* GdPtSn (space group P-62m), (11-21) surface: DFT-r2SCAN surface energy 1.08 J/m2
* PaRe₄Y (space group P3̄m1): DFT-r2SCAN density 15.89 g/cm³, energy above competing phases 13 meV/atom, cohesive energy 6.97 eV/atom, states at Fermi level 0.81 per eV per atom
* Ba₃F₁₂Sc₂ (space group P4/mbm): DFT-r2SCAN density 4.83 g/cm³, energy above competing phases -47 meV/atom, cohesive energy 5.73 eV/atom
* BaGeF6 (space group R-3m): DFT-r2SCAN net moment 0.00 μB/atom
* CaGe₂Ni (space group Cmcm): DFT-r2SCAN energy of formation -0.57 eV/atom
* Ge₂O₆Sn (space group C2/c), start: r²SCAN: GW (G0W0 from r²SCAN) calculated band gap 5.16 eV
* AgCuSnTe₄Zn (space group I4̄): r²SCAN+rVV10 energy of formation -0.24 eV/atom
* DyScSb (space group P4/nmm), (001) surface: DFT-r2SCAN work function 2.67 eV
* (111) Ga₂ZnZr surface (space group P4/mmm): DFT-r2SCAN surface energy 1.29 J/m2
* Cl₆Cs₂S (space group Fm3̄m): G0W0 with the Bethe-Salpeter equation (from r²SCAN) (remark: estimated for the indirect exciton, with the direct one at 3.46 eV) calculated optical gap by G0W0 and the Bethe-Salpeter equation 3.21 eV
* Ru₅V₄Zn (space group R3̄m): DFT-r2SCAN bulk modulus 254 GPa
* Pd₁₅Se₃₂Ta (space group P1): DFT-r2SCAN bulk modulus 39 GPa
* SrCa2As2 (space group P-3m1): DFT-HSE06 calculated band gap 2.19 eV
* ZrTiSe4 (space group P2/m), (001) surface: optB86b-vdW surface energy 0.21 J/m2
* (131) S₅Sc₆ surface (space group C2/m): DFT-r2SCAN work function 2.81 eV
* AuKTl (space group Pnma): DFT-r2SCAN energy of formation -0.28 eV/atom